Simulation summary

compound; case; theory; remark; C 1s core ionization energy (relative to the vacuum level of the surface with no adsorbate, calibrated using one experimental peak) [eV]
α-cristobalite SiO2(101) with 2.4 OSiMe3 and 2.4 OH per nm²; "surface C atom (bonded to 3 H, and to B of the adsorbate; 1.1 Å below the adsorbate-free surface's top heavy atom) beside reacted BCl3 (split into CH3BCl2 (with CH3 from the slab, with no bond to the surface) and Cl (on Si)), coverage 0.61 per nm²"; PBEsol ΔSCF on r²SCAN+rVV10 geometries; "its lab check passed, but had no case like this; one of several forms of this termination; other products may be lower"; 288.83